First-principles data

zinc-blende AlAs (F-43m), C on As's site next to Si on Al's site, charge 0, C3v symmetry, local vibrational mode: the 2nd highest of 5 found about its light atoms, 2-fold degenerate by r²SCAN (remark: further local modes may be missing) -> share of the mode's kinetic energy (on the defect's C) 0.84, share of the mode's kinetic energy (on an Al 2.09 Å from the defect's C, the highest in share of 3 such) 0.04, share of the mode's kinetic energy (on an Al 2.09 Å from the defect's C, the 2nd highest in share of 3 such) 0.04, share of the mode's kinetic energy (on an Al 2.09 Å from the defect's C, the 3rd highest in share of 3 such) 0.04, share of the mode's kinetic energy (on the defect's Si) 0.03
the reaction CH2NC(CH3)NCH* → CHNC(CH3)NCH* + H* on Al/Ru-terminated RuAl(110) by optB88-vdW//rev-vdW-DF2 (remark: not checked against measurements) -> reaction energy (each species adsorbed separately) -0.21 eV
wurtzite GaN (P63mc, no. 186), Ga-site Li next to Ga-site Sn, charge state -1 by r²SCAN -> Bader charge of N (one atom 1.3 Å from the defect's centre) -1.61 e, Bader charge of N (one atom 2.1 Å from the defect's centre) -1.65 e, Bader charge of N (mean over 2 atoms 2.6 Å from the defect's centre) -1.61 e, Bader charge of N (mean over 2 atoms 3.1 Å from the defect's centre) -1.65 e, Bader charge of Ga (mean over 2 atoms 3.5 Å from the defect's centre) 1.61 e, Bader charge of N (one atom 3.5 Å from the defect's centre) -1.61 e
fluorinated monoclinic HfO2(-111) surface (18.3 F/nm²), surface Hf atom (bonded to 4 F and 4 O; 2.2 Å below the adsorbate-free surface's top heavy atom) beside intact adsorbed NH3, surface coverage 0.76 nm⁻² by PBEsol ΔSCF on r2SCAN+rVV10 geometries (remark: its lab check passed, but had no case like this; the surface is metastable, as it has a lower form; its calibration, in a metal, may not carry over; a bond of the surface opens; less sure for a transition metal in a compound) -> core-level Hf 4f7/2 binding energy (from the vacuum level of the adsorbate-free surface, calibrated to one measured line) 24.32 eV
gaseous Te(OiPr)2, name: diisopropoxotellurium by G0W0@ωB97X-D3(BJ)//ωB97X-D3(BJ) (remark: not checked against measurements) -> binding energy of occupied level 2 (counted from the highest, with levels of like energy grouped) 10.2 eV, binding energy of occupied level 3 (counted from the highest, with levels of like energy grouped) 10.3 eV, binding energy of occupied level 4 (counted from the highest, with levels of like energy grouped) 11.4 eV, binding energy of occupied level 5 (counted from the highest, with levels of like energy grouped) 12.8 eV, binding energy of occupied level 6 (counted from the highest, with levels of like energy grouped) 13.3 eV, binding energy of occupied level 7 (counted from the highest, with levels of like energy grouped) 13.8 eV
zb-GaN with 2.08% P on the anion sublattice, no applied stress or strain, modeled with a Ga48PN47 cell by r2SCAN+rVV10 (remark: not checked against measurements) -> lattice constant a 4.509 Å
HfH3I + SiH4 → HfH4 + SiH3I (gas-phase ligand exchange) by collision-limit rate theory on ωB97M-V//ωB97X-D3(BJ) (remark: not checked against measurements; no saddle was found, and the real rate may be far lower) -> log10 of an upper bound on the reaction probability per collision (100 °C, high-pressure limit) -17.8, log10 of an upper bound on the reaction probability per collision (200 °C, high-pressure limit) -14.1, log10 of an upper bound on the reaction probability per collision (300 °C, high-pressure limit) -11.7, log10 of an upper bound on the reaction probability per collision (400 °C, high-pressure limit) -10.0
amorphous In-Zn-O with In:Zn = 1:3, O atom (bonded to 4 Zn; 3.22 Å from the defect) at interstitial H (charge +1; as a hydroxyl; nearest metals Zn at 2.4 Å, Zn at 2.5 Å, Zn at 2.7 Å, In at 2.8 Å and Zn at 3.0 Å) by r²SCAN (remark: not checked against measurements; a learned potential made the glass; without the cell's charged background, about 0.2 eV higher per unit of positive charge; with the core hole its sign may differ) -> initial-state O 1s binding-energy shift (relative to its element's mean in the defect-free film) 0.03 eV, initial-state O 1s binding-energy shift (relative to the same atom without the defect) 0.06 eV